First-principles data

We ran hybrid DFT (HSE06) on MgScPt (001) in #62 (thickness t = 12.4 Å) and found that its density of electronic states g(E) within roughly 0.2 eV on either side of the Fermi level is 0.479 states/eV per atom.